Task: estimate the optB88-vdW result for the (110) surface of HfNbMnCo (space group F-43m) (4.3 Å film) (remark: doubtful: it includes the strain energy of another functional's geometry).
Answer: surface energy 2.33 J/m2

Q: What does DFT (r2SCAN) give for triclinic As₁₀P₂Ru₄Y (space group P1)?
A: The formation energy is -0.53 eV/atom.

Q: What does DFT (LDA) give for an Ag-on-Pt substitution in tetragonal LaPt₄Au₈ intermetallic (space group I4/mmm) (25% Ag doping)?
A: The density of states within about 0.4 eV of the Fermi level is 0.357 states/eV per atom.

Task: estimate the DFT-PBEsol result for orthorhombic cadmium zirconium titanium oxide (Cd₄ZrTiO₈) (space group P222₁).
Answer: hole mass (harmonic mean over directions) 1.590 m_e, median energy of the optical transitions 6.192 eV and energy of mixing from Cd2TiO4 and Cd2ZrO4 in the P4322 structure 3.653 meV/atom

Task: estimate the r2SCAN+rVV10 result for an O-on-F substitution in rhombohedral strontium manganese fluoride (SrMnF₆) (space group R3̄m) (site fraction 1/24) (remark: doubtful).
Answer: substitution energy 3.12 eV

Q: What does mTASK give for a (100) slab of dittmarite-type H₂KMnO₅P (slab thickness = 11.3 Å) (remark: not the ground state)?
A: The ionization energy is 4.43 eV.

Task: estimate the r2SCAN+SOC result for the (100) surface of Nb4Ru5Ir (space group P-1) (8.9 Å film).
Answer: surface energy 2.47 J/m2

Q: What does hybrid DFT (HSE06) give for the (11-20) surface of SrMg2Pt (space group R3m) (6.9 Å film)?
A: The density of states within about 0.2 eV of the Fermi level is 0.420 states/eV per atom.

Task: estimate the EAM (force field) result for a (110) slab of orthorhombic TaPt intermetallic (space group Cmcm) (slab thickness = 10.8 Å).
Answer: surface energy 2.10 J/m2

Task: estimate the DFT (r2SCAN) result for rhombohedral aluminum titanium carbide (Al₄Ti₃C₆) (space group R3̄m).
Answer: lattice constant a 3.214 Å and lattice constant c 47.06 Å

Task: estimate the hybrid DFT (HSE06) result for a (100) slab of tetragonal cesium silver copper bromide (Cs₂AgCuBr₆) (space group I4/mmm) (slab thickness = 3.7 Å).
Answer: computed smallest direct gap 1.225 eV

Task: estimate the optB88-vdW result for the neutral Se self-interstitial in triclinic zirconium rhenium selenide (ZrReSe₄) (space group P1̄) (vs. pure elements, 36 atoms/cell) (remark: doubtful: it includes the strain energy of another functional's geometry).
Answer: formation energy 1.98 eV